Simulation summary

Calculations on H2 adsorbed on a full inhibitor layer of diethyl sulfide (bound by Et2S → C2H5S* + C2H5*; 2.5 per nm²) on bare Ru(0001) (1.57 nm² cell) with transition-state theory on rev-vdW-DF2//r2SCAN+rVV10 (remark: r2SCAN+rVV10 missed its lab check on layers' densities and losses; a bond of the adsorbed molecule is much longer than in the gas; the reference surface relaxed to a lower form) yield an Arrhenius E$_{des}$ for intact molecular desorption at 250 °C of 0.35 eV, a log10(k$_{des}$/s⁻¹) for molecular desorption at 150 °C of 10.4, a log10(k$_{des}$/s⁻¹) for molecular desorption at 250 °C of 11.2, a log10(k$_{des}$/s⁻¹) for molecular desorption at 350 °C of 11.7 and a log10(k$_{des}$/s⁻¹) for molecular desorption at 450 °C of 12.1.
With rev-vdW-DF2//r2SCAN+rVV10, we obtain for MoF6 adsorbed on Ta (110), bare (1.23 nm² cell) (remark: this method missed its lab check on desorption; the adsorbed molecule has a nearly broken bond) an energy change on adsorption of the intact molecule (negative if bound) of -3.14 eV.